Simulation summary

## Ni13Pd2 in P-1
r2SCAN meta-GGA results
net magnetization: 0.68 Bohr magnetons per atom

## BaGd₂NiO₅ in Immm
HSE06 hybrid DFT results
calculated smallest direct band-gap energy E_g,dir: 3.78 eV
calculated energy gap including spin-orbit interaction: 3.57 eV
theoretical density: 7.76 g/cm3
ΔE vs. competing phases: 2 meV/atom

## NaBiSe₂ in R-3m
r2SCAN+rVV10 results
theoretical density: 6.13 g/cm3
ΔE vs. competing phases: -77 meV/atom
cohesive energy (E_coh): 3.13 eV/atom
experiment: NaBiSe2 (NaCl type, disordered cations, Fm-3m): density 6.4 g/cm³ (powder, pycnometer)

## CePd₂Si₂ in I4/mmm, (103) surface
r2SCAN meta-GGA results
work function φ: 3.84 eV

## BaLa₂MgO₅ in I4/mcm
r2SCAN+rVV10 results
calculated energy band gap: 3.92 eV

## Tl₂P₂S₆ in Immm
HSE06 hybrid DFT results
calculated smallest direct band-gap energy E_g,dir: 2.74 eV
calculated energy gap including spin-orbit interaction: 2.74 eV

## PtVO₄ in Cmmm
r2SCAN+U results
bulk modulus: 265 GPa

## NdPtGa₃ in I-4m2
r2SCAN+rVV10 results
crystal elongation from the Wulff construction: 1
degree of flatness of the equilibrium particle shape: 1.09
fractional area of the dominant set of symmetry-equivalent faces on the Wulff polyhedron: 50 %
area-weighted mean surface energy from the Wulff construction: 1.33 J/m^2
ΔE_f (5 nm particle): -0.625 eV/atom
sphericity (Wulff construction): 0.95

## meisserite (Na₅UO₂(HSO₄)(SO₄)₃·H₂O)
HSE06 hybrid DFT results
calculated energy band gap: 3.95 eV

## BiIn₂Te₃ in Immm, interstitial oxygen atom
r2SCAN+rVV10 results
E_bind (single O interstitial): 0.96 eV
effective volume of one added oxygen atom: 9.9 Å³
change in total magnetization of the cell upon insertion of one O atom: 0.00 μ_B

## Ni₃Se₈ in R-3
r2SCAN+rVV10 results
theoretical density: 6.43 g/cm3
ΔE vs. competing phases: 26 meV/atom
cohesive energy (E_coh): 3.56 eV/atom
D(E_F): 0.38 per eV per atom

## Mg₂CdSeS₂ in Cmc2₁
an optimally tuned hybrid (PBE-based, with a spin-orbit correction) results
calculated energy difference ΔE_g between the smallest direct and fundamental band gaps using the optimally tuned (OT) hybrid: 0.00 eV

## Li₃Cu₆Al in P2₁/m
r2SCAN meta-GGA results
bulk modulus: 82 GPa

## BeGeP2 in I-42d, (211) surface
r2SCAN+rVV10 results
specific surface energy: 1.38 J/m^2

## Ti₅Co₂Zn₄ in Pbam
r2SCAN meta-GGA results
E_f: -0.31 eV/atom

## ReTe₂Cl₄ in I-4
HSE06 hybrid DFT results
calculated smallest direct band-gap energy E_g,dir: 3.06 eV